First-principles data

## α-quartz SiO2 (P3221), P on Si's site next to a vacancy of O, charge 0, spin 1/2, about C1 symmetry, nucleus: O with 2 Si at 1.62 to 1.64 Å, 1.64 Å from the atom with the most spin
HSE06 results
isotropic ¹⁷O hyperfine coupling a: -42.1 MHz
axial ¹⁷O hyperfine coupling b (A∥ = a + 2b): -3.20 MHz
quadrupole coupling eQVzz/h of ¹⁷O: -5.71 MHz
field-gradient asymmetry η: 0.21
net spin on the atom (in its Voronoi cell): 0.022 electrons
net s spin on the atom (in its PAW sphere): 0.005 electrons